Calculated properties

r2SCAN predicts that Ga at the [-111] Σ13 (431) symmetric tilt grain boundary in bcc Mo (most energetically favourable site, 1 impurity atom per 1.01 nm²) has a r_min(Ga–Mo) measured from the solute of 2.53 Å, a Bader charge of the Ga solute of -0.44 e and a Voronoi cell volume of the Ga solute of 15.5 Å³.